compound & theory & remark & result \\
\hline
rhombohedral RbNdS2(0001) covered by cubic Li2S(111) & r2SCAN+rVV10 with HSE06 band edges & 4f levels left out & valence band discontinuity ΔEv (positive if higher in Li2S) 0.71 eV; conduction band discontinuity ΔEc (positive if higher in Li2S) 1.96 eV \\
tetragonal InGaAs2(100) [zincblende (110)] covered by tetragonal CuInSe2(110) & hybrid DFT (HSE06) & not checked against measurements & valence band discontinuity ΔEv (positive if higher in CuInSe2) -0.23 eV; conduction band discontinuity ΔEc (positive if higher in CuInSe2) -0.09 eV \\
P63/mmc MgMoN2(10-10) on Pmc21 InGaN2(100) [wurtzite (11-20)] & r2SCAN+rVV10 with HSE06 band edges & - & valence band discontinuity ΔEv (positive if higher in MgMoN2) 1.47 eV; conduction band discontinuity ΔEc (positive if higher in MgMoN2) 1.16 eV \\
4H SiC(10-10) covered by orthorhombic Na2PtO2(011) & r2SCAN+rVV10 with HSE06 band edges & - & valence band discontinuity ΔEv (positive if higher in Na2PtO2) 0.78 eV; conduction band discontinuity ΔEc (positive if higher in Na2PtO2) 0.83 eV \\
Fm-3m NaCl(100) on P-3m1 MgO2H2(0001) & r2SCAN+rVV10 with HSE06 band edges & - & valence band discontinuity ΔEv (positive if higher in NaCl) -1.49 eV; conduction band discontinuity ΔEc (positive if higher in NaCl) -1.35 eV \\
orthorhombic AlInN2(010) [wurtzite (10-10)] covered by orthorhombic Cu2MgSiSe4(110) & r2SCAN+rVV10 with HSE06 band edges & - & valence band discontinuity ΔEv (positive if higher in Cu2MgSiSe4) 0.50 eV; conduction band discontinuity ΔEc (positive if higher in Cu2MgSiSe4) 0.10 eV \\
monoclinic ZnV2O6(10-1) covered by orthorhombic Ag5SbS4(110) & r2SCAN+rVV10 with HSE06 band edges & - & valence band discontinuity ΔEv (positive if higher in Ag5SbS4) 1.96 eV; conduction band discontinuity ΔEc (positive if higher in Ag5SbS4) -0.15 eV \\
tetragonal CuInS2(110) covered by cubic BeTe(110) & hybrid DFT (HSE06) & - & valence band discontinuity ΔEv (positive if higher in BeTe) 0.61 eV \\
cubic ZnRh2O4(100) covered by monoclinic Ga2O3(100) & r2SCAN+rVV10 with HSE06 band edges & - & valence band discontinuity ΔEv (positive if higher in Ga2O3) -1.27 eV; conduction band discontinuity ΔEc (positive if higher in Ga2O3) -0.04 eV \\
trigonal MgCl2(0001) covered by orthorhombic Ba3P4(010) & r2SCAN+rVV10 with HSE06 band edges & - & valence band discontinuity ΔEv (positive if higher in Ba3P4) 5.78 eV; conduction band discontinuity ΔEc (positive if higher in Ba3P4) -0.15 eV \\
cubic Ca2Ta2O7(110) covered by cubic TiNiSn(110) & r2SCAN+rVV10 with HSE06 band edges & - & valence band discontinuity ΔEv (positive if higher in TiNiSn) 2.26 eV; conduction band discontinuity ΔEc (positive if higher in TiNiSn) -0.86 eV \\
cubic GaP(110) covered by tetragonal PbTiO3(100) & r2SCAN+rVV10 with HSE06 band edges & - & valence band discontinuity ΔEv (positive if higher in PbTiO3) -0.77 eV; conduction band discontinuity ΔEc (positive if higher in PbTiO3) -0.12 eV \\
R-3m B6O(10-11) on P4bm Ba2TiSi2O8(100) & r2SCAN+rVV10 with HSE06 band edges & - & valence band discontinuity ΔEv (positive if higher in B6O) 3.17 eV; conduction band discontinuity ΔEc (positive if higher in B6O) 0.11 eV \\
tetragonal MgSiAs2(001) covered by cubic CuI(100), coincidence cell 2 & hybrid DFT (HSE06) & not checked against measurements & valence band discontinuity ΔEv (positive if higher in CuI) 0.78 eV; conduction band discontinuity ΔEc (positive if higher in CuI) 1.57 eV \\
cubic BAs(110) covered by tetragonal AlInAs2(112) [zincblende (110)] & r2SCAN+rVV10 with HSE06 band edges & - & valence band discontinuity ΔEv (positive if higher in AlInAs2) -0.25 eV; conduction band discontinuity ΔEc (positive if higher in AlInAs2) -0.60 eV \\
SnSe(010) (Cmcm) covered by hexagonal Si3N4(10-10) & r2SCAN+rVV10 with HSE06 band edges & - & valence band discontinuity ΔEv (positive if higher in Si3N4) -1.41 eV; conduction band discontinuity ΔEc (positive if higher in Si3N4) 3.89 eV \\